DFT results

amorphous SiO2 with 4.1 OH per nm², reaction [C5H13O2Si]* + Ru(chd)(CO)3 → [C5H13O2Si]Ru(chd)(CO)2* + CO (Ru(chd)(CO)3 = tricarbonyl(1,3-cyclohexadiene)ruthenium) at a full inhibitor layer of trimethoxy(propyl)silane (bound by Si(nPr)(OMe)3 + H* → SiC5H13O2* + CH4O; 2.8 per nm²), less one molecule per cell,, 1.45 nm² cell, gas at 10 Pa; transition-state theory on optB88-vdW//r2SCAN+rVV10 (remark: not checked against measurements; an unconfirmed saddle; one patch of a glass that a learned potential made; the separated products may be too high; the slab has a lower form; with estimated vibrations); log10 of the net rate per site in s⁻¹ at 150 °C, ignoring competing reactions: -13.0; log10 of the net rate per site in s⁻¹ at 250 °C, ignoring competing reactions: -10.9; log10 of the net rate per site in s⁻¹ at 350 °C, ignoring competing reactions: -9.4